Simulation summary

harmonic transition-state theory on optB88-vdW//rev-vdW-DF2 gives the reaction Ru(cyclo[C(CH2CH2)CHCHCHCH])(EtCp)* → Ru(EtCp)* + cyclo[C(CH2CH2)CHCHCHCH]* on Al/Ru-terminated RuAl(110) (remark: the same calculation in rev-vdW-DF2 missed its lab check on barriers; an adsorbate's ring lies on the surface, and has nearly left its metal) a decadic logarithm of the forward rate coefficient in s⁻¹ at 200 °C of 7.2, a decadic logarithm of the forward rate coefficient in s⁻¹ at 300 °C of 8.3 and a decadic logarithm of the forward rate coefficient in s⁻¹ at 400 °C of 9.1.

LDA gives the Mn-doped (11-24)[1-100] symmetric tilt grain boundary in hcp Ru (sitting substitutionally on Ru positions, solute excess counted as 1.55 solute atoms per nm²) a magnetic moment at the Mn solute site of 2.82 μ_B.

r2SCAN+rVV10 predicts that an unsupported (110) slab of rutile TiO2 (space group P42/mnm) containing 6 cation layers (2×1, no adsorbates, 2 Dy_Ti + 1 V_O / 38 Å², dopants mid-film) (remark: not checked against measurements) has a mean Δ bond vector, doped vs undoped, cation layer 1 from the surface, symmetrized over both faces of 0.02 Å, a mean Δ bond vector, doped vs undoped, cation layer 2 from the surface, symmetrized over both faces of 0.10 Å and a mean Δ bond vector, doped vs undoped, cation layer 3 from the surface, symmetrized over both faces of 0.61 Å.

r²SCAN gives a Ga atom (bonded to 4 O; 3.45 Å from the defect) at an O vacancy holding one H (charge +1; as H on metal; the missing O was bonded to 1 Ga and 2 Zn; nearest metals Zn at 1.6 Å, Zn at 1.9 Å, Ga at 2.8 Å, Ga at 3.2 Å and Ga at 3.4 Å) in amorphous Ga-Zn oxide (Ga:Zn = 1:1) (remark: such values missed their lab check; a learned potential made the glass; includes a lasting rearrangement of the glass) a gallium-71 quadrupolar coupling C_Q of 19.4 MHz and an asymmetry ηQ of the quadrupole coupling tensor of 0.23.